Simulation summary

Ca₂Mg₃Ag (P6₃/mmc), lead substitutional on silver, 1 in 6 by LDA (remark: doubtful: it includes the strain energy of another functional's geometry) => energy of substitution -0.64 eV
Rh₃CoNi₃Al₇ (P1), neutral nickel antisite on the aluminum site (site 4 of 7), 28-atom cell by AM05 => electronic density of states near the Fermi level (within about 0.4 eV) 0.550 states/eV per atom
RhCo3Pt, (11-20) film, about 8 Å thick, with Ir for the outermost Rh by HSE06 => total magnetic moment per atom 1.43 μB/atom
KSnH (Ama2) by PBEsol => formation enthalpy -0.20 eV/atom
SrCaSn(110) (F-43m), 16.3 Å film by WC => ionisation energy 3.26 eV
Ag₄Hg₃Sn₂Se₉ (P1), copper substitutional on mercury (site 1 of 3), 1 in 6 by r2SCAN => calculated E_gap (HOMO-LUMO) 0.000 eV
YCoSn (Pnma), (100) surface, 7.2 Å film by LDA => workfunction 4.58 eV
orthorhombic NiGe(110) (Pnma), 8.7 Å film by BEEF-vdW => electronic density of states near the Fermi level (within about 0.2 eV) 0.458 states/eV per atom